Calculated properties

At the DFT-PBEsol level, PdAu₄Ag₃ (I4/mmm, no. 139) (-1.2% biaxial strain in the (001) plane) shows a DOS near EF (about ±0.2 eV) of 0.294 states/eV per atom, a strain energy of 1.880 meV/atom and an average in-plane stress (tensile positive) of -1.510 GPa.

According to SG4, InAlPSb (P2₁/m, no. 11) has a DOS near EF (about ±0.2 eV) of 0.331 states/eV per atom.

According to optB88-vdW, Ag₆Sn (R-3m, no. 166) has a DOS near EF (about ±0.2 eV) of 0.270 states/eV per atom.

At the DFT-HSE06 level, Sr₂InBi₅ (Cmmm, no. 65) shows a DOS near EF (about ±0.2 eV) of 0.420 states/eV per atom and an E − E(I4/mmm) of 5.88 meV/atom.